Calculated properties

CuSn4 (Ccce, no. 68) by SCAN => density of states within about 0.2 eV of the Fermi level 0.393 states/eV per atom
TiNbB2 (P4/mmm) by PET-MAD-S 1.6 (machine-learned potential) => bulk modulus 191 GPa
Ta2Al3C4 (P63/mmc, no. 194), (11-20)-plane biaxial strain: -1% by DFT-r2SCAN => strain normal to the (11-20) plane 0.685 %
TaCu (P4/mmm) by DFT-PBE => elastic constant C13 138.1 GPa, elastic constant C33 239.3 GPa, elastic constant C44 101.2 GPa, Poisson's ratio (Hill average) 0.357, longitudinal speed of sound in a polycrystal 4.332 km/s, transverse speed of sound in a polycrystal 2.041 km/s
AlB3N3P (Cm, no. 8), under biaxial strain of +3% in the (001) plane, other dimensions fixed by GFN1-xTB (tight binding) => calculated band gap 0.7 eV
TlBiSeTe (R3m, no. 160), (0001)-plane biaxial strain: -1% by revPBE => calculated smallest direct gap 0.290 eV
ScIn2AlO6 (R3, no. 146) by DFT-PBEsol (remark: doubtful: it includes the strain energy of another functional's geometry) => formation energy -2.4 eV per atom
cesium lead fluoride (CsPbF3) (Amm2, no. 38) by DFT-PBE => formation energy -2.5 eV per atom
InGa2Al3N6 (Cm, no. 8) by DFT-PBEsol => hole mass (harmonic mean over directions) 0.576 m_e
Ti2Au (I4/mmm, no. 139), under 1.5 GPa pressure by DFT-PBEsol => volume 16 Å³ per atom
PtSe2, sheet, +4% uniaxial strain in its plane, at right angles to a shortest lattice vector, other dimensions held by GFN1-xTB (tight binding) => energy relative to the unstrained cell 10.33 meV/atom, uniaxial stress, positive in tension 2.060 N/m
Zn2Cd2SeTe3 (R3m), -1.2% biaxial strain in the (0001) plane by Stillinger-Weber (force field) => energy relative to the unstrained cell 2.454 meV/atom, mean in-plane stress, positive in tension -1.098 GPa
La2FeAl8 (P4/mmm) by DFT-PBE => volume 20 Å³ per atom
Ag5NiSn2 (Pm), +3.6% biaxial strain in the (100) plane, other dimensions held by PET-OMat-S (machine-learned potential) => energy relative to the unstrained cell 21.38 meV/atom, mean in-plane stress, positive in tension 4.676 GPa
delta-tantalum nitride by DFT-PBEsol => density 15.42 g/cm³, mean distance to the nearest neighbour 2.190 Å, lattice constant a 4.379 Å, mean distance from the Ta site to its 6 nearest neighbours 2.190 Å; vs measured: density 15.6 g/cm³ (δ, fcc), a = 4.336 Å (δ, NaCl type, 298 K)
zinc-blende CdTe (F-43m), +1% biaxial strain in the (110) plane, other dimensions held by DFT-PBE => energy relative to the unstrained cell 1.890 meV/atom, mean in-plane stress, positive in tension 0.813 GPa